Ba2FeNbO6 [P4/mmm] by MACE-MPA-0 (machine-learned potential) (remark: not the ground state) -> bulk modulus 138 GPa
rhombohedral AgCl₄In [R3̄m] by PBE+D3(BJ) -> volume 23 Å³/atom
trigonal Al₃La₂O₉Y [P3̄m1], +1.6% uniaxial strain along [11-20], other dimensions held by PBE0@PBE -> calculated band gap 5.6 eV
tetragonal BClN₂Zr [I4̄m2] by DFT-LDA -> static permittivity 18